First-principles data

the Si-terminated TiSi(210) slab with SiH2I2 adsorbed (bulk axes b < c < a) was studied in rev-vdW-DF2 (remark: this method missed its lab check; some starts fell apart, so it may be short-lived), where its adsorption energy E_ads (negative = bound) equals -2.08 eV and its formation energy taking HI(g), SiH4(g) and H2(g) as reference states equals -3.42 eV.